formula & case & theory & remark & length of the Cl-Ti bond to the substrate [Å] & z coordinate relative to the highest non-hydrogen atom of the slab without adsorbate [Å] \\
\hline
bare TiN(100) surface & Cl atom (bonded to Ti of the surface) of the adsorbed product of the step TiCl4 → TiCl3* + Cl*, coverage 0.86 per nm² & r²SCAN+rVV10 & not fully relaxed in its magnetic state; the product may have lower forms & 2.33 & 2.4 \\